DFT results

* interstitial oxygen near the interface between Al2O3 and Si(001), 5.2 Å into the amorphous Al2O3 from interface 2, the lower (001) face of Si against Al2O3, bonded to 2 Al + 1 O at charge 0, bonded to 3 Al at charge -2: DFT (r2SCAN) (remark: one site in one model; one charge is only metastable; its depth differs with its charge; the same calculation in HSE06 missed its lab check) thermodynamic transition level ε(0/-2) relative to the Si valence band maximum -1.29 eV
* H12Si108 model of a-Si:H with 10% H, reaction Si-Si + H2S → Si-SH + H-Si of one molecule with one Si-Si bond, one 2.29 Å bond taken as representative, with the attacked Si bonded to 1 H and 3 Si and the leaving Si bonded to 4 Si at angles of 103°, 113° and 123° to the bond: r²SCAN on r²SCAN+rVV10 geometries (remark: the same calculation in r2SCAN+rVV10 missed its lab check on reaction energies; a learned potential made the glass; other bonds change too; some cells of the glass have a lower form; the attacked bond doesn't fully break) product-state energy with the free molecule plus empty glass as the zero of energy (negative = more stable) 1.66 eV